DFT results

compound & space group & functional & result \\
\hline
A-site-ordered perovskite DyCu3Fe4O12 & - & r²SCAN+U & closest Cu–O contact distance 1.87 Å; closest Fe–O contact distance 1.99 Å; closest Dy–O contact distance 2.57 Å \\
SrScAs & I4/mmm & r²SCAN+rVV10 & closest Sc–As contact distance 2.92 Å; closest Sr–As contact distance 3.24 Å \\
Ag1 Mg1 Pd4 & Cmmm, #65 & DFT-r2SCAN & closest Mg–Pd contact distance 2.78 Å; closest Pd–Ag contact distance 2.78 Å; closest Pd–Pd contact distance 2.78 Å \\
Ba2AlTaS6 & R-3m & DFT-r2SCAN & closest Al–S contact distance 2.39 Å; closest Ta–S contact distance 2.43 Å; closest Ba–S contact distance 3.42 Å \\
Cl7 Nb3 Se5 & P21/m, #11 & r²SCAN+rVV10 & closest Nb–Se contact distance 2.27 Å; closest Se–Se contact distance 2.30 Å; closest Nb–Cl contact distance 2.33 Å \\
Ca1 Mn2 O4 & Cmcm, #63 & r²SCAN+U & closest Mn–O contact distance 1.88 Å; closest Ca–O contact distance 2.29 Å \\
Au1 Ta1 Zn1 & P4/nmm, #129 & DFT-r2SCAN & closest Zn–Zn contact distance 2.65 Å; closest Au–Zn contact distance 2.75 Å; closest Ta–Ta contact distance 2.90 Å \\
B1 C1 Pr1 & P212121, #19 & DFT-r2SCAN & closest B–C contact distance 1.46 Å; closest Pr–C contact distance 2.57 Å \\
Ga1 Pt2 Si1 Sr1 & P4/nmm, #129 & DFT-r2SCAN & closest Pt–Si contact distance 2.42 Å; closest Pt–Ga contact distance 2.59 Å; closest Sr–Pt contact distance 3.26 Å \\
Li2Cu2UTe4 & C2/m & r²SCAN+rVV10 & closest Cu–Te contact distance 2.63 Å; closest Li–Cu contact distance 2.81 Å; closest U–Te contact distance 3.04 Å \\
Ba3 Ga4 Rh2 & C2/m, #12 & DFT-r2SCAN & closest Rh–Ga contact distance 2.47 Å; closest Ba–Rh contact distance 3.31 Å; closest Ba–Ga contact distance 3.40 Å \\
ordered Hf0.375Zr0.5Ti0.125 & Pmm2, #25 & DFT-r2SCAN & closest Hf–Ti contact distance 2.86 Å; closest Hf–Hf contact distance 2.91 Å; closest Zr–Ti contact distance 2.91 Å; closest Hf–Zr contact distance 2.99 Å \\
O1 Pd2 Zr6 & P21/c, #14 & DFT-r2SCAN & closest Zr–O contact distance 2.25 Å; closest Zr–Pd contact distance 2.67 Å \\
P2 Sc6 Si1 Te3 & C2/m, #12 & DFT-r2SCAN & closest Sc–P contact distance 2.64 Å; closest Sc–Si contact distance 2.68 Å; closest Sc–Te contact distance 2.96 Å \\
Pd1 S4 Y6 & Cmcm, #63 & DFT-r2SCAN & closest Y–S contact distance 2.74 Å; closest Y–Pd contact distance 2.85 Å \\
O7 Pa2 Rb2 Sr1 & I4/mmm, #139 & DFT-r2SCAN & closest Pa–O contact distance 2.03 Å; closest Rb–O contact distance 2.82 Å; closest Sr–O contact distance 2.88 Å \\